[r2SCAN with a full core hole] reduced-density amorphous InGaZnO4 (ρ = 5.53 g cm⁻³), O atom (neighbours Zn at 1.98 Å (which has 4 O), In at 2.11 Å (6 O), In at 2.13 Å (6 O), Zn at 2.19 Å (5 O)), sample 1, generated by quenching, no defect introduced, smeared by 1 eV, energy axis anchored to the peak position measured for ZnO (remark: such values missed their lab check; a learned potential made the glass): onset energy of the oxygen K-edge NEXAFS spectrum at the 0.25 Mb level = 531.49 eV, O K-edge XAS centroid (528–548 eV) = 538.35 eV, energy position of peak 1 of 3 in the O K-edge X-ray absorption near-edge structure = 533.3 eV, E_peak (O K-edge XAS, 2nd of 3 peaks) = 535.2 eV, hν at O K-edge XAS peak 3 of 3 = 537.9 eV